First-principles data

Q: What does mBEEF give for a (001) slab of Ag-Al compound Ag₆Al (space group C2/m, no. 12) (6.3 Å film)?
A: The work function is 4.13 eV.

Q: What does DFT-HSE06 give for an ultrathin sheet of MgGe₂I₆ (space group C2/m, no. 12) (2 layers)?
A: The calculated direct band gap is 3.048 eV.

Q: What does DFT-HSE06 give for the (110) surface of Ti4Ru5Sn (space group P4/mmm) (4.3 Å film)?
A: The work function is 4.50 eV.

Q: What does DFT-HSE06 give for Tl₂Cu₂GeTe₄(110) (space group Fmm2, no. 42) (4.1 Å film)?
A: The mean nearest-neighbor separation is 2.653 Å, the slab thickness d between the centres of the outermost atoms is 3.256 Å and the minimum nearest-neighbour distance is 2.484 Å.

Task: estimate the MS1 result for the (11-20) surface of Ti3VAl2N2 (space group P3m1) (7.3 Å film).
Answer: average DOS within approximately ±0.2 eV of the Fermi level 0.580 states/eV per atom

Task: estimate the DFT-PBEsol result for the Ba-Ir-Pt-Au compound Ba₆IrPtAu₂ (space group R3, no. 146).
Answer: average DOS within approximately ±0.4 eV of the Fermi level 0.635 states/eV per atom

Task: estimate the DFT-HSE06 result for Zr5Ru (space group P4/mmm).
Answer: average DOS within approximately ±0.4 eV of the Fermi level 0.859 states/eV per atom

Task: estimate the HSE12s result for a Va_Zn (q = 0) center in Pd-Cu-Zn compound Pd₆CuZn₂ (space group Fmmm, no. 69) (27-atom cell).
Answer: average DOS within approximately ±0.4 eV of the Fermi level 0.377 states/eV per atom

Task: estimate the DFT (LDA) result for Cs₂VCl₄Br₂(100) (space group I4/mmm, no. 139) (11.0 Å film).
Answer: magnetization M 0.11 Bohr magnetons per atom

Q: What does DFT-r2SCAN give for the Ni-Ti compound NiTi (space group Pnma, no. 62)?
A: The lattice parameter a is 5.146 Å, the length of lattice vector b is 4.071 Å and the c-axis lattice parameter is 5.098 Å.

Task: estimate the DFT-r2SCAN result for a (001) slab of Co-Pd compound CoPd₂ (space group I4/mmm, no. 139) (22.2 Å film).
Answer: mean nearest-neighbor separation 2.611 Å, slab thickness d between the centres of the outermost atoms 20.50 Å and minimum nearest-neighbour distance 2.591 Å

Q: What does DFT-r2SCAN give for Zn₂SiF₈(100) (space group C2/m, no. 12) (8.7 Å film)?
A: The surface formation energy is 0.58 J m-2.